First-principles data

monoclinic hafnium oxide, Sc-Ta pair (Sc_Hf–Ta_Hf), charge +1, spin 1/2, about C1 symmetry, nucleus: O with 2 Hf at 2.14 to 2.24 Å and 1 Sc at 2.19 Å, with the most spin
functional: r2SCAN on HSE06 geometries
nuclear quadrupole coupling constant of ¹⁷O: -11.7 MHz
net spin within the atom's Voronoi cell: 0.683 electrons